DFT results

r2SCAN meta-GGA gives Tl3Cu3Ta2S8 in C2 a net spin moment of 0.00 μB/atom. DD-r2SCANH with spin-orbit coupling gives rhombohedral BrCa<sub>2</sub>H<sub>3</sub> in R-3m an excess of the smallest direct bandgap over the fundamental bandgap at the DD-r2SCANH level of 0.79 eV. r2SCAN meta-GGA predicts that Sr2CoSeO6 in Fm-3m has a net spin moment of 0.00 μB/atom. r2SCAN meta-GGA gives monoclinic Ca<sub>8</sub>F<sub>12</sub>O<sub>40</sub>Si<sub>19</sub> in P2 a theoretical density of 2.71 g/cm³, an E<sub>compound</sub> − E<sub>competing</sub> phases of 38 meV per atom and a cohesive energy of the solid of 6.20 eV/atom. r2SCAN meta-GGA predicts that orthorhombic ClIZn in Pna2<sub>1</sub> has an atomic volume of 33.7 Å³ per atom. linear response in PBEsol predicts that Ca2Rh in Fm-3m has an electron-phonon coupling strength of 0.25. r2SCAN meta-GGA gives delta-aluminum oxide hydroxide in Pmn2<sub>1</sub> a calculated bandgap energy of 6.91 eV. r2SCAN+rVV10 predicts that tetragonal ordered K<sub>0.5</sub>Na<sub>0.5</sub>AsH<sub>2</sub> in I4/mcm has a ΔE<sub>f</sub> of -0.24 eV/atom. a calculation of masses (PBEsol's bands fitted to HSE06's, with spin-orbit coupling) gives hexagonal zirconium(II) chloride (ZrCl<sub>2</sub>) in P6<sub>3</sub>/mmc a HSE06 mean hole effective mass m<sub>h</sub>* of 0.63 m0, a valence band complexity factor N<sub>v</sub>*K* from HSE06 of 3.6, a m*<sub>DOS</sub>,h (HSE06) of 1.50 m0, a smallest eigenvalue of the HSE06 hole effective mass tensor of 0.43 m0, a maximum effective mass of holes over all directions with the HSE06 hybrid functional of 9.57 m0 and a min[E<sub>VB1</sub>(k) − E<sub>VB2</sub>(k)] for the top two valence bands near the VBM (HSE06) of 0.04 eV. r2SCAN meta-GGA predicts that tetragonal GeInLiS<sub>4</sub> in I-4 has a r2SCAN-calculated ε<sub>inf</sub> of 5.19. r2SCAN+rVV10 predicts that triclinic rhenium selenide sulfide (ReSeS) in P-1 has a net spin moment of 0.00 μB/atom. HSE06 hybrid DFT gives SrMg5As4 in P2/m a calculated bandgap energy of 1.60 eV. r2SCAN meta-GGA gives cubic In<sub>5</sub>Pd<sub>8</sub>Ti<sub>3</sub> in Pm-3m a solar absorptivity of a planar surface of 46 %, a localized surface plasmon resonance quality factor −ε<sub>1</sub>/ε<sub>2</sub> at 633 nm of 0.00, a R(633 nm) of 50 %, a visible light transmission (VLT) at 10 nm film thickness of 24 %, a reflectance difference between polarizations at 633 nm of 0 points and a middle principal plasma frequency normalised by the highest of 1. r2SCAN+rVV10 gives monoclinic F<sub>8</sub>PbPt in C2 a calculated bandgap energy of 1.62 eV. PBEsol, fully quasi-harmonic gives rhombohedral BaC<sub>6</sub> in R-3m a mean linear thermal expansion coefficient at 300 K (full QHA, PBEsol) of 4.9 ×10⁻⁶ K⁻¹. r2SCAN, from the optical spectrum gives tetragonal B<sub>5</sub>BaGa<sub>4</sub> in P4/mmm a Drude plasma energy ħω_p of 4.58 eV.